Calculations on the (001) surface of rutile-type CaBr2 (P42/mnm) (8.8 Å film) with SCAN yield a computed E$_g$ of 4.9 eV.
With HSE06, we obtain for ZnSe(110) surface (thickness t = 8.1 Å) a computed E$_g$ of 2.9 eV. When bulk ZnSe (F-43m) is measured, the band gap is 2.69 eV (bulk, UV-Vis absorption).
Calculations on antifluorite Na$_2$Se(110) surface (Fm-3m) (thickness t = 4.8 Å) with HSE06@PBE yield a computed E$_g$ of 2.9 eV.
With HSE06@PBE, we obtain for the (100) surface of InAlN2 (Pna21) (5.8 Å film) a computed E$_g$ of 2.3 eV. Measurements on Al0.5In0.5N (alloy, wurtzite, P63mc) find an optical gap of 2.56 eV (film, sputtered on sapphire, degenerate n-type 10^20-10^21 cm-3, Burstein-Moss shifted).
With r²SCAN, we obtain for the (110) surface of B2 ScAl (Pm-3m) (21.3 Å film) a computed E$_g$ of 0.0 eV.
Calculations on β-Ge$_3$N$_4$(0001) surface (thickness t = 6.2 Å) with GGA-PBE yield a computed E$_g$ of 1.1 eV.
Calculations on the (010) surface of Sr2CN2Cl2 (C2/m) (8.5 Å film) with HSE06@PBE yield a computed E$_g$ of 4.3 eV.
With HSE06@PBE, we obtain for a freestanding sheet of WMoS$_2$Te$_2$ (Cm) (2-layer) a computed E$_g$ of 1.4 eV.